[GW (G0W0 from PBE)] C1 Li1 [Immm, #71], +3% biaxial strain parallel to (010), zero out-of-plane strain: computed direct gap E_g,dir = 5.582 eV
[PET-OMat-S (machine-learned potential)] Hf1 N4 Nb1 Ta1 Ti1 [P2/m, #10]: mean atomic volume = 10.8 Å³ per atom